Simulation summary

With r²SCAN, we obtain for Cu substituting for Si at the coincidence interface of tetragonal MoSi2(110) with Ta-terminated WC-type TaN(0001) (one solute atom per 0.71 nm², matched at 4:9 surface cells, rotated by 0.1°, TaN strained by 2.8% and 2.5%) (remark: not checked against measurements; an idealized interface, with no sites tried inside the TaN; the host has moments that may be an artifact; the conductor would break within itself first) a free-surface segregation energy (substitutional, bulk MoSi2 reference, solute on the MoSi2 fracture face, negative = binding) of -0.95 eV. Calculations on substitutional P on an Si site at the coincidence interface between tetragonal MoSi2(110) and Si-terminated cubic 3C-SiC(111) (one impurity atom per 0.71 nm², near-coincidence match of 4:9 surface cells, in-plane rotation 0.1°, misfit accommodated by straining SiC -2% and -2.3%) with r²SCAN (remark: not checked against measurements; an idealized interface, with no sites tried inside the SiC) yield a free-surface segregation energy (substitutional, bulk MoSi2 reference, solute on the MoSi2 fracture face, negative = binding) of -0.40 eV. With r²SCAN, we obtain for As substituting for Si at the coincidence interface of tetragonal MoSi2(110) with bcc Ta(110) (one solute atom per 1.06 nm², matched at 3:7 surface cells, rotated by 24.7°, Ta strained by 1.4% and -3.1%) (remark: not checked against measurements; an idealized interface, with no sites tried inside the Ta; the conductor would break within itself first) a ΔE_seg^FS from substitutional bulk MoSi2 sites, solute on the Ta fracture surface (negative = bound) of -2.17 eV. Calculations on C in place of Si at the coincidence heterointerface of tetragonal MoSi2(110) and TiN(001) (one impurity atom per 1.06 nm², near-coincidence match of 6:12 surface cells, in-plane rotation 1.7°, misfit accommodated by straining TiN 2.7% and -3.8%) with r²SCAN (remark: not checked against measurements; an idealized interface, with no sites tried inside the TiN) yield a surface segregation energy from a substitutional site in bulk MoSi2 to the TiN fracture surface (negative if favorable) of -0.44 eV. With r²SCAN, we obtain for Ru substituting for Mo at the coincidence interface of tetragonal MoSi2(110) with β-Si3N4(0001) (one impurity atom per 0.53 nm², near-coincidence match of 3:1 surface cells, in-plane rotation 29.9°, misfit accommodated by straining Si3N4 3.1% and 2.8%) (remark: not checked against measurements; an idealized interface, with no sites tried inside the Si3N4; the fracture surfaces are metastable) a free-surface segregation energy (substitutional, bulk MoSi2 reference, solute on the MoSi2 fracture face, negative = binding) of -1.69 eV.